Simulation summary

Compound & Space group & Theory & Remark & Mixing energy relative to GaAl₂B₂N₅ and GaAl₂B₂P₅ in the Imm2 structure [meV per atom] \\
\hline
Al₂GaB₂P₂N₃ & Cm & TM & doubtful: it includes the strain energy of another functional's geometry & 273.8 \\